## 4H-silicon carbide [P6_3mc, No. 186], silicon-site boron, 4H crystal, hexagonal (h) silicon lattice site, Q = 0, electron spin 1/2, roughly Cs defect geometry
HSE06 results
total spin-up minus spin-down population of the B atoms: 0.03 electrons
total spin-up minus spin-down population of the C atoms: 0.92 electrons
total spin-up minus spin-down population of the Si atoms: 0.06 electrons

## silicon, substitutional zinc impurity complexed with a substitutional boron impurity, spin-1/2 center with charge 0, near-Cs symmetry
DD-PBE0 on HSE06 geometries results
remark: the ground state is unsure; probably depends on the cell's size
total spin-up minus spin-down population of the B atoms: 0.01 electrons
total spin-up minus spin-down population of the Si atoms: 0.89 electrons
total spin-up minus spin-down population of the Zn atoms: 0.10 electrons

## boron nitride [F-43m, No. 216], native nitrogen interstitial, spin-1/2 defect with net charge 0 and symmetry close to D2
DD-PBE0 on HSE06 geometries results
total spin-up minus spin-down population of the B atoms: 0.10 electrons
total spin-up minus spin-down population of the N atoms: 0.90 electrons

## beta-Si3N4 [P63/m], B on Si's site next to C on N's site, charge +1, spin 1/2, on the N site with 3 Si at a mean 1.73 Å, about C1 symmetry
DD-PBE0 on HSE06 geometries results
total spin-up minus spin-down population of the B atoms: 0.01 electrons
total spin-up minus spin-down population of the C atoms: 0.75 electrons
total spin-up minus spin-down population of the N atoms: 0.18 electrons
total spin-up minus spin-down population of the Si atoms: 0.06 electrons